Simulation summary

r2SCAN shifted to the HSE06 gap gives AgCuS (Pnma) a refractive index at long wavelengths of 3.07, an electronic permittivity of 9.45, a refractive index at 589 nm of 3.35, a birefringence at long wavelengths of 0.327, a birefringence at 589 nm of 0.443 and an onset of direct absorption at 1 per μm of 1.36 eV. DFT-r2SCAN gives TaMn2FeC (P4/mmm) an interband ε2 (0.5 eV) of 18, an interband ε2 (0.75 eV) of 17, an interband ε2 (1 eV) of 21, an interband ε2 (1.25 eV) of 19, an interband ε2 (1.5 eV) of 22 and an interband ε2 (2 eV) of 27.